{"formula": "cassiterite (SnO2)", "case": "substitutional iron on the tin site, 1 × 10^20 defects per cm^3, each with charge -1 and 5 unpaired electrons, no scattering by free carriers, mean over crystal directions", "xc": "r2SCAN + T-matrix and Boltzmann transport", "remark": "this method missed its lab check on dopants that give free carriers; the defect's scattering is probably a little low; leaves out scattering by the defect's spin or reorientation", "κL reduction at 300 K [%]": 8.1, "excess thermal resistivity at 300 K [m K/kW]": 1.9}